Computed values

r²SCAN+rVV10 gives Sr2PtAs2 (1 3 1) (space group Cmc21, No. 36) a surface energy of 0.97 J/m².
r2SCAN predicts that ordered Au2Ga0.4Al6.6N7 (0001) (space group P3m1, No. 156) has a surface energy of 0.85 J/m².
r²SCAN+rVV10 predicts that LiGe2Br5 (1 0 0) (space group C2/m, No. 12) has a surface energy of 0.12 J/m².
r²SCAN+rVV10 predicts that the (201) surface of InSb3Te6 (space group P21/m) (remark: may be polar) has a surface energy of 0.28 J/m².
r²SCAN+rVV10 gives TlCu3In6GeTe13 (10-11) (space group R3, No. 146) (remark: may be polar) a surface energy of 0.46 J/m².
r²SCAN+rVV10 predicts that Na2PdTeSe (0 1 1) (space group Imm2, No. 44) has a surface energy of 0.29 J/m².
r2SCAN predicts that AlGe2As (1 0 0) (space group Pmm2, No. 25) has a surface energy of 1.15 J/m².
r²SCAN+rVV10 gives Ag3SnGe3SiP6 (0 3 1) (space group Cm, No. 8) a surface energy of 1.02 J/m².
r²SCAN+rVV10 predicts that the (012) surface of Tl2PdAs4Se6S2 (space group P-1) has a surface energy of 0.21 J/m².
r2SCAN gives Na8CaPd (1 0 1) (space group Cmcm, No. 63) a surface energy of 0.32 J/m².
r²SCAN+rVV10 gives Al2BiAs (0 0 1) (space group I-42d, No. 122) a surface energy of 0.92 J/m².
r2SCAN gives AcInBiSb (1 1 -1) (space group P21/m, No. 11) (remark: perhaps lowered by a distortion) a surface energy of 0.57 J/m².
r2SCAN predicts that the (100) surface of Ag2InGaTe2Se2 (space group P1) has a surface energy of 0.30 J/m².
r2SCAN predicts that the (001) surface of Ti2MoC3 (space group Immm) has a surface energy of 1.59 J/m².
r2SCAN predicts that the (02-21) surface of Ca2MgPd3 (space group R-3m) has a surface energy of 1.03 J/m².
r2SCAN gives ReRuB (2 0 1) (space group Cmmm, No. 65) (remark: perhaps lowered by a distortion) a surface energy of 0.98 J/m².
r²SCAN+rVV10 gives B4O5N3H7 (0 1 0) (space group P21, No. 4) (remark: may be polar) a surface energy of 0.27 J/m².
r2SCAN predicts that Cs3InSb2 (1 0 1) (space group C2/m, No. 12) has a surface energy of 0.12 J/m².
r²SCAN+rVV10 gives the (110) surface of NF3 (space group Fd-3) a surface energy of 0.02 J/m².
r2SCAN predicts that the (017) surface of Ba3Pt4As4 (space group Immm) has a surface energy of 0.62 J/m².
r2SCAN gives Ba2HgTaO6 (3 3 1) (space group Fm-3m, No. 225) a surface energy of 0.81 J/m².
r2SCAN predicts that ordered In0.25Ga0.75N (30-31) (space group P63mc, No. 186) (remark: may be polar) has a surface energy of 2.12 J/m².
r2SCAN predicts that K3BaMg8Ga3F24 (1 0 0) (space group Pm-3m, No. 221) (remark: may be polar) has a surface energy of 0.66 J/m².
r2SCAN gives Pd8Pt2Ga (3 1 -1) (space group C2/m, No. 12) a surface energy of 1.75 J/m².